Computed values

crystal, symmetry, theory, result
VCu3Zn2, No. 123, MACE-MPA-0 (machine-learned potential), highest zone-centre vibration of the computed cell 231.3 cm⁻¹
Ge5Si3, No. 215, r2SCAN, lattice constant a 5.576 Å; density 4.286 g/cm³; mean distance to the nearest neighbour 2.410 Å
TiPdS2, No. 187, OFR2, volume 17.5 Å³/atom
Mg6NPSb2, Fm-3m, HSE06, volume 19.3 Å³/atom